First-principles data

monoclinic Cs3AsTe3 [No. 12] by r²SCAN+rVV10 → effective mass of electrons 2.10 mₑ
triclinic Li2BaPtCl8 [No. 2] by r²SCAN+rVV10 → effective mass of electrons 1.00 mₑ
orthorhombic CsNaTiSe3 [No. 63] by r²SCAN+rVV10 → effective mass of electrons 0.88 mₑ
orthorhombic Na2LiAuSe2 [No. 72] by r2SCAN meta-GGA → effective mass of electrons 0.58 mₑ
monoclinic PbCrVO5 [No. 15] by r²SCAN+U → effective mass of electrons 1.80 mₑ
monoclinic Na3MgIr2O6 [No. 12] by r2SCAN meta-GGA → effective mass of electrons 35.00 mₑ
rhombohedral Li7NpO6 [No. 146] by r2SCAN meta-GGA → effective mass of electrons 28.00 mₑ
K5SrNbP4 [Cc] by r²SCAN+rVV10 → effective mass of electrons 3.10 mₑ
orthorhombic K2AgPSe4 [No. 70] by r²SCAN+rVV10 → effective mass of electrons 0.56 mₑ
monoclinic Mn3O2(BO3) [No. 10] by r²SCAN+U → effective mass of electrons 0.33 mₑ
monoclinic Y2Te4O11 [No. 15] by r2SCAN meta-GGA → effective mass of electrons 2.30 mₑ
rhombohedral NaLaPo2 [No. 166] by r²SCAN+rVV10 → effective mass of electrons 0.51 mₑ
monoclinic C4H11N2O6P [No. 4] by r²SCAN+rVV10 → effective mass of electrons 4.90 mₑ
C9H6EuN3O7 [P-1] by r²SCAN+rVV10 → effective mass of electrons 14.00 mₑ
orthorhombic CaMg14MnO16 [No. 47] by r²SCAN+U → effective mass of electrons 0.37 mₑ
orthorhombic Cs2Mn3S4 [No. 21] by r²SCAN+rVV10 → effective mass of electrons 1.80 mₑ
triclinic C17H20O3 [No. 2] by r²SCAN+rVV10 → effective mass of electrons 21.00 mₑ
orthorhombic LiBaAuSe2 [No. 67] by r²SCAN+rVV10 → effective mass of electrons 0.33 mₑ
tetragonal Rb2TlV2F7 [No. 139] by r²SCAN+U → effective mass of electrons 0.71 mₑ
orthorhombic Li3CrO4 (lithium chromate(V)) [No. 19] by r²SCAN+U → effective mass of electrons 22.00 mₑ
orthorhombic Ag5SbS4 [No. 71] by r2SCAN meta-GGA → effective mass of electrons 0.32 mₑ
triclinic ordered Ge0.4375Si0.5625 [No. 1] by r2SCAN meta-GGA → effective mass of electrons 0.33 mₑ
NaTlMgF6 [P42nm] by r2SCAN meta-GGA → effective mass of electrons 0.75 mₑ
monoclinic Ca3MnBr2Cl6 [No. 12] by r²SCAN+U+rVV10 → effective mass of electrons 0.92 mₑ